DFT results

We ran r2SCAN (VASP) on Al on Ga's site at the coherent twin boundary on (111) in GaP (space group F-43m) (a rotation twin, charge 0) (remark: not checked against measurements; no larger than its uncertainty) and found that its change in the fault energy per 1% of sites (of the Ga sites, estimated for a dilute random solution) is -0.1 mJ/m².